First-principles data

Compound; Symmetry; Case; Theory; Remark; Result
orthorhombic titanium carbide (Ti2C); #62; (100)-oriented surface, 9.9 Å film; LDA; -; near-Fermi-level density of states (DOS, window half-width ≈ 0.2 eV) 0.871 states/eV per atom
hexagonal Sr2RuGa3 intermetallic; #194; (10-10)-oriented surface, 5.0 Å film; PBEsol; -; near-Fermi-level density of states (DOS, window half-width ≈ 0.2 eV) 0.781 states/eV per atom
monoclinic potassium iridium oxide (K2IrO4); #12; (001)-oriented surface, 17.4 Å film; r²SCAN; -; "near-Fermi-level density of states (DOS, window half-width ≈ 0.2 eV) 0.390 states/eV per atom; degree of spin polarisation around EF 98.45 %; highest spin moment of any atom 0.417 μ_B"
(311) cubic Po surface; #221; 8.0 Å film; HSE12; -; near-Fermi-level density of states (DOS, window half-width ≈ 0.2 eV) 0.241 states/eV per atom
tetragonal Zr2Co2Sn intermetallic; #127; (101)-oriented surface, 11.9 Å film; r2SCAN+rVV10; -; near-Fermi-level density of states (DOS, window half-width ≈ 0.2 eV) 0.796 states/eV per atom
monoclinic barium gold arsenide (BaAu4As2); #12; (100)-oriented surface, 12.0 Å film; r2SCAN+D3(BJ)-ATM+SOC; -; near-Fermi-level density of states (DOS, window half-width ≈ 0.2 eV) 0.185 states/eV per atom
tetragonal ScHfIr2 intermetallic; #123; (110)-oriented surface, 4.4 Å film; TM; doubtful; near-Fermi-level density of states (DOS, window half-width ≈ 0.2 eV) 0.616 states/eV per atom
RhPt3; R-3m; (11-20) surface, 12.4 Å film; r2SCAN+SOC; -; near-Fermi-level density of states (DOS, window half-width ≈ 0.2 eV) 1.635 states/eV per atom
tetragonal VMo2 intermetallic; #139; (001)-oriented surface, 9.2 Å film; PBEsol; -; near-Fermi-level density of states (DOS, window half-width ≈ 0.2 eV) 1.638 states/eV per atom
BaMg intermetallic; -; (101) surface slab, about 12 Å thick; HSEsol+SOC; -; near-Fermi-level density of states (DOS, window half-width ≈ 0.2 eV) 0.818 states/eV per atom
tetragonal Mg6AuGa intermetallic; #139; (100)-oriented surface, 12.3 Å film; r2SCAN+D3(BJ); -; near-Fermi-level density of states (DOS, window half-width ≈ 0.2 eV) 0.333 states/eV per atom
(100) orthorhombic Co3NiSiGe surface; #31; 5.5 Å film; PBEsol; -; "near-Fermi-level density of states (DOS, window half-width ≈ 0.2 eV) 1.080 states/eV per atom; degree of spin polarisation around EF -47.00 %; highest spin moment of any atom 1.167 μ_B"